Calculated properties

Q: What does r2SCAN+rVV10 give for the band of the bend of CH bonded to two O (mixed with the O-C stretch of CH bonded to two O; the higher in wavenumber of 2 such; one mode per cell) at the reacting site after the step O-HfCl3* + HCOOH → O-HfCl2(O2CH)* + HCl (earlier: HfCl4 binds at O-H and loses Cl as HCl) on α-cristobalite SiO2(101) with 4.9 single silanols per nm² (1.6 nm² cell) (remark: not checked against measurements; the product may have lower forms)?
A: The infrared intensity per cell for polarization perpendicular to the surface is 64 km/mol.

Q: What does r2SCAN+rVV10 give for the band of the Si-H stretch of SiH bonded to Ge and two Si (one mode per cell) beside the reacting site before the step GeH4(g) → GeH3* + H* (at two bonded surface atoms (bare Ge and bare Ge)) on otherwise hydrogen-terminated Si(110) surface (cell area 1.3 nm²) (remark: not checked against measurements)?
A: The infrared intensity per cell for polarization perpendicular to the surface is 10 km/mol.

Task: estimate the r2SCAN+rVV10 result for the band of the C-H stretch of CH bonded to two C (5 modes per cell) at the reacting site after the step N-H* + SiPh(OMe)3 → N-SiPh(OMe)2* + MeOH on β-Si3N4(0001) with 6.0 NH2 and 6.0 NH per nm² (1.5 nm² cell) (remark: not checked against measurements; the product may have lower forms).
Answer: infrared intensity per cell for polarization perpendicular to the surface 5.2 km/mol